| crystal | space group | theory | energy per atom referenced to the Pbca structure [meV/atom] |
|---|---|---|---|
| WO3 | Pm-3m | PET-OMat-S (machine-learned potential) | 0.000 |